According to r²SCAN, tetragonal Ga$_2$AgPd$_2$ (P4/mbm, No. 127) has a first-neighbor distance r(Pd–Ga) of 2.56 Å and a first-neighbor distance r(Ag–Ga) of 2.77 Å.

At the r2SCAN+rVV10 level, Ba2AuP (R-3m) shows a first-neighbor distance r(Ba–P) of 3.18 Å and a first-neighbor distance r(Ba–Au) of 3.42 Å.

According to r²SCAN, rhombohedral Co$_8$MoZr$_3$ (R3m, No. 160) has a minimum Co–Co interatomic distance of 2.42 Å, a first-neighbor distance r(Zr–Co) of 2.76 Å and a first-neighbor distance r(Mo–Co) of 2.81 Å.

At the r²SCAN level, tetragonal Ir$_{12}$RuCo$_3$ (P4/mmm, No. 123) shows a first-neighbor distance r(Co–Ir) of 2.64 Å, a minimum Ir–Ir interatomic distance of 2.68 Å and a first-neighbor distance r(Ru–Ir) of 2.68 Å.

At the r²SCAN level, tetragonal ZnNi$_2$Nb$_2$ (P4/mbm, No. 127) shows a minimum Ni–Ni interatomic distance of 2.39 Å, a first-neighbor distance r(Nb–Ni) of 2.46 Å and a first-neighbor distance r(Ni–Zn) of 2.66 Å.

At the r²SCAN level, LaPd4Zn2Al (R-3m) shows a first-neighbor distance r(Pd–Al) of 2.50 Å, a first-neighbor distance r(Pd–Zn) of 2.56 Å and a first-neighbor distance r(La–Pd) of 3.10 Å.

According to r²SCAN, orthorhombic Pt$_5$RhV$_2$ (Amm2, No. 38) has a minimum Pt–Pt interatomic distance of 2.68 Å, a first-neighbor distance r(V–Pt) of 2.71 Å and a first-neighbor distance r(V–Rh) of 2.71 Å.

According to r²SCAN, orthorhombic Al$_4$PdLa (Cmcm, No. 63) has a first-neighbor distance r(Pd–Al) of 2.41 Å, a minimum Al–Al interatomic distance of 2.66 Å and a first-neighbor distance r(La–Al) of 3.03 Å.

According to r2SCAN+U, orthorhombic PuClF$_2$ (Cmcm, No. 63) has a first-neighbor distance r(Pu–F) of 2.40 Å and a first-neighbor distance r(Pu–Cl) of 2.84 Å.

According to r2SCAN+U, rhombohedral PuEuF$_6$ (R$\bar{3}$m, No. 166) has a first-neighbor distance r(Pu–F) of 2.24 Å and a first-neighbor distance r(Eu–F) of 2.31 Å.

According to r²SCAN, orthorhombic Sn$_7$Ag$_2$Ba$_3$ (Cmmm, No. 65) has a first-neighbor distance r(Ag–Sn) of 2.76 Å and a first-neighbor distance r(Ba–Sn) of 3.48 Å.

At the r²SCAN level, tetragonal Au$_2$Pd$_9$Fe (P4/mmm, No. 123) shows a first-neighbor distance r(Fe–Pd) of 2.69 Å, a minimum Pd–Pd interatomic distance of 2.69 Å and a first-neighbor distance r(Pd–Au) of 2.78 Å.

According to r²SCAN, Ca2RuCu3Ga4 (P-4m2) has a first-neighbor distance r(Cu–Ga) of 2.46 Å, a first-neighbor distance r(Ru–Ga) of 2.46 Å and a first-neighbor distance r(Ca–Cu) of 3.10 Å.

According to r2SCAN+U, orthorhombic MnLi$_2$P$_4$O$_{12}$ (Pnma, No. 62) has a first-neighbor distance r(P–O) of 1.47 Å, a first-neighbor distance r(Li–O) of 1.99 Å and a first-neighbor distance r(Mn–O) of 2.08 Å.

According to r2SCAN+rVV10, monoclinic Pb$_2$SrBaI$_8$ (P2/m, No. 10) has a first-neighbor distance r(Pb–I) of 3.22 Å, a first-neighbor distance r(Sr–I) of 3.25 Å and a first-neighbor distance r(Ba–I) of 3.40 Å.

At the r²SCAN level, orthorhombic Mn$_2$Cu$_3$Sr$_4$O$_4$Se$_4$ (C222, No. 21) shows a first-neighbor distance r(Mn–O) of 2.02 Å, a first-neighbor distance r(Cu–Se) of 2.49 Å and a first-neighbor distance r(Sr–O) of 2.63 Å.

At the r2SCAN+U+rVV10 level, CdFe2I2Br6 (P-3) shows a first-neighbor distance r(Fe–Br) of 2.40 Å, a first-neighbor distance r(Fe–I) of 2.48 Å and a first-neighbor distance r(Cd–Br) of 2.78 Å.

At the r²SCAN level, TaRuRhIn (F-43m) shows a first-neighbor distance r(Ru–In) of 2.75 Å, a first-neighbor distance r(Ta–Rh) of 2.75 Å and a first-neighbor distance r(Ta–Ru) of 2.75 Å.

According to r2SCAN+U, triclinic VSrF$_6$ (P$\bar{1}$, No. 2) has a first-neighbor distance r(V–F) of 1.81 Å and a first-neighbor distance r(Sr–F) of 2.64 Å.

According to r²SCAN, tetragonal Pt$_3$LaSi (I4mm, No. 107) has a first-neighbor distance r(Pt–Si) of 2.32 Å and a first-neighbor distance r(La–Pt) of 3.04 Å.

According to r²SCAN, monoclinic NiMoSi (P2$_1$/m, No. 11) has a first-neighbor distance r(Ni–Si) of 2.26 Å and a first-neighbor distance r(Mo–Si) of 2.45 Å.

According to r²SCAN, monoclinic Al$_3$Ba$_2$ (C2/c, No. 15) has a minimum Al–Al interatomic distance of 2.70 Å and a first-neighbor distance r(Ba–Al) of 3.50 Å.

At the r2SCAN+U+rVV10 level, Rb6VCl8 (Fm-3m) shows a first-neighbor distance r(V–Cl) of 2.56 Å and a first-neighbor distance r(Rb–Cl) of 3.21 Å.

According to r²SCAN, trigonal PdCd$_2$Rb$_3$F$_9$ (P$\bar{3}$m1, No. 164) has a first-neighbor distance r(Pd–F) of 2.17 Å, a first-neighbor distance r(Cd–F) of 2.20 Å and a first-neighbor distance r(Rb–F) of 3.07 Å.

At the r²SCAN level, monoclinic strontium magnesium fluoride (P2$_1$/c, No. 14) shows a first-neighbor distance r(Mg–F) of 1.95 Å and a first-neighbor distance r(Sr–F) of 2.39 Å.

At the r²SCAN level, orthorhombic Rh$_5$LaSb$_2$ (Immm, No. 71) shows a first-neighbor distance r(Rh–Sb) of 2.53 Å and a first-neighbor distance r(La–Rh) of 3.29 Å.

At the r²SCAN level, orthorhombic Zr$_5$C$_4$N (Immm, No. 71) shows a first-neighbor distance r(Zr–C) of 2.31 Å and a first-neighbor distance r(Zr–N) of 2.34 Å.

At the r²SCAN level, tetragonal ZnPd$_6$Mo (P4/mmm, No. 123) shows a first-neighbor distance r(Mo–Pd) of 2.72 Å, a minimum Pd–Pd interatomic distance of 2.72 Å and a first-neighbor distance r(Pd–Zn) of 2.75 Å.

According to r²SCAN, VNi3 (Pmmn) has a minimum Ni–Ni interatomic distance of 2.45 Å and a first-neighbor distance r(V–Ni) of 2.46 Å.

According to r²SCAN, monoclinic SnPd$_6$Ca$_2$ (C2/m, No. 12) has a first-neighbor distance r(Pd–Sn) of 2.58 Å and a first-neighbor distance r(Ca–Pd) of 3.00 Å.

According to r²SCAN, monoclinic NiY$_5$S$_4$ (C2/m, No. 12) has a first-neighbor distance r(Y–Ni) of 2.69 Å and a first-neighbor distance r(Y–S) of 2.75 Å.

At the r²SCAN level, SrPd2Ge (Pmmn) shows a first-neighbor distance r(Pd–Ge) of 2.56 Å and a first-neighbor distance r(Sr–Pd) of 3.15 Å.